Calculated properties

With r2SCAN+U+rVV10, we obtain for CoIBr (I4$_1$22, No. 98) a net magnetization of 0.00 μB/atom.